N at the [1-10]-tilt Σ3 (111) symmetric grain boundary in bcc Mo, 1.45 solute atoms per nm² / RPBE (remark: the same calculation in r2SCAN missed its lab check) / segregation energy from its most stable site in bulk Mo (negative if bound) (most stable site) -2.25 eV